First-principles data

InGaZnO4 in a low-density amorphous state at 5.24 g/cm³, O atom (neighbours Ga at 1.82 Å (which has 4 O), Zn at 2.01 Å (4 O), Zn at 2.01 Å (4 O), Zn at 2.09 Å (4 O)), undefected host, quenched structure no. 4, broadening width 1 eV, energies corrected to reproduce the experimental peak in ZnO; r2SCAN with a full core hole (remark: such values missed their lab check; a learned potential made the glass); onset of the O K-edge absorption (where the cross-section reaches 0.25 Mb): 532.46 eV; centroid of the O K-edge absorption (over 528 to 548 eV): 538.53 eV; peak energy of the O K-edge absorption (the only peak): 535.7 eV